Calculated properties

Within HSE, americium(IV) oxide (Fm-3m) (under biaxial strain of +2.25% in the (001) plane, other dimensions fixed) is found to have a magnetic moment per atom of 1.67 Bohr magnetons per atom.
Within GGA-PBEsol, Fe8 Zn1 Zr3 (R3m) (ferromagnetic) is found to have a magnetic moment per atom of 0.94 Bohr magnetons per atom.
MnPt2Co3 (C2/m) (+0.75% uniaxial strain along [010]) was studied in r²SCAN, where its magnetic moment per atom equals 1.76 Bohr magnetons per atom.
Within r²SCAN, Fe1 Lu1 O6 Sr2 (Fm-3m) (biaxial ε∥ = -1%, (001) plane) (remark: not the ground state) is found to have a magnetic moment per atom of 0.30 Bohr magnetons per atom.
Ba2MnS3 (Pnma) (on the lattice of Ba2ZnS3) was studied in HSE, where its magnetic moment per atom equals 0.83 Bohr magnetons per atom.
B2 C2 Mn1 Y2 (Ibam) was studied in GGA-PBE, where its magnetic moment per atom equals 0.00 Bohr magnetons per atom.
Au1 Hg1 Ni10 (C2/m) ([010], [100] shear strain component = +4.5%) was studied in HSE (remark: doubtful: the cells may be in different spin or electronic states, so their differences needn't come from the stated change), where its magnetic moment per atom equals 0.74 Bohr magnetons per atom.
C1 Cr1 N1 Nb1 (P4/mmm) was studied in LDA, where its magnetic moment per atom equals 0.00 Bohr magnetons per atom.
Tl2MnSnTe4 (I-42m) was studied in BLYP, where its magnetic moment per atom equals 0.00 Bohr magnetons per atom.
kagome LuMn6Sn6 (P6/mmm) was studied in GGA-PBE, where its magnetic moment per atom equals 0.99 Bohr magnetons per atom.
Within GGA-PBEsol, lithium ruthenate (C2/c) (C2-type order, 56% pairs of dissimilar atoms) is found to have a magnetic moment per atom of 0.18 Bohr magnetons per atom.
CrPd6In (P4/mmm) (+1% uniaxial strain along [100]) was studied in r²SCAN, where its magnetic moment per atom equals 0.00 Bohr magnetons per atom.
Ir4CoAl5 (P4/mmm) was studied in r²SCAN, where its magnetic moment per atom equals 0.06 Bohr magnetons per atom.
Within BEEF-vdW, FeCo3 (Pmmn) (at 7.5 GPa) is found to have a magnetic moment per atom of 1.01 Bohr magnetons per atom.
manganese fluorotitanate (Fm-3m) (biaxial ε∥ = -1%, (111) plane) was studied in optB88-vdW, where its magnetic moment per atom equals 0.62 Bohr magnetons per atom.
Within r²SCAN+rVV10, ordered MnIr2Ga0.5Al0.5 (P4/mmm) is found to have a magnetic moment per atom of 1.02 Bohr magnetons per atom.
Co3Ni (P63/mmc) was studied in PBEsol+SOC, where its magnetic moment per atom equals 1.36 Bohr magnetons per atom.
In the lab, FeSi (phase not stated) shows a saturation moment per atom of 0.1 μB (5 K, disordered alloy, per Fe atom, magnetisation measurements). Within WC, iron monosilicide (F-43m) is found to have a magnetic moment per atom of 0.48 Bohr magnetons per atom.
C6 Fe1 K2 Mn1 N6 (Fm-3m) was studied in mBEEF, where its magnetic moment per atom equals 0.31 Bohr magnetons per atom.
As6 O12 Os1 (R-3) was studied in optPBE-vdW, where its magnetic moment per atom equals 0.11 Bohr magnetons per atom.
Cs2 Cu1 F6 Rb1 (Fm-3m) was studied in MGGAC, where its magnetic moment per atom equals 0.20 Bohr magnetons per atom.
Cd1 Mn1 Sn1 (P4/nmm) was studied in GGA-PBEsol (remark: not the ground state), where its magnetic moment per atom equals 0.00 Bohr magnetons per atom.
Within r²SCAN, Ba2MnWO6 (Fm-3m) (at 10 GPa) is found to have a magnetic moment per atom of 0.50 Bohr magnetons per atom.
Within GGA-PBEsol, ordered CoNiGe0.5Si0.5 (P4mm) (lattice fixed to that of Pt2Ni2GeSi) is found to have a magnetic moment per atom of 0.24 Bohr magnetons per atom.